DFT results

Crystal, Symmetry, Case, Theory, Remark, Result
monoclinic HfO2, P21/c, "Lu on Hf's site next to Sn on Hf's site, in its lowest form at each charge", r²SCAN, the supercell may bias an open shell's anisotropy; not checked against measurements, minimum principal component of the elastic dipole tensor for q = 0 (positive = expansive) 3.9 eV; median of the three elastic dipole tensor eigenvalues for the defect with charge 0 (positive when the crystal tends to expand) 9.2 eV; maximum eigenvalue of the elastic dipole tensor P_ij for q = 0 (positive = expansive) 12.2 eV
MgZnSe2, P-4m2, "Er on Mg's site, an ordered alloy", r2SCAN+rVV10 with HSE06 band edges + a hydrogenic model with r2SCAN's band mass, the host's gap may be too narrow; this method missed its lab check; 4f levels left out, E(1+/0) - E_VBM 2.90 eV; E_CBM - E(1+/0) 0.04 eV